Computed values

formula, theory, remark, energy of the substitutional Al above the most stable state of Al there [eV], energy of the pair of substitutional Al and a vacancy on Mo sites above the most stable state of Al there [eV]
Al diffusion along the Σ3 (110) twist grain boundary in bcc Mo, DFT-r2SCAN, this method missed its lab check, 0.00, 2.42